Compound  Symmetry  System  Theory  Softest optical mode frequency at q = 0 (negative if unstable) [cm⁻¹]
ordered Si₀.₅Sn₀.₂₅Ge₀.₂₅  Cc  +2% [001] uniaxial strain, lateral dimensions fixed  HSEsol  80.90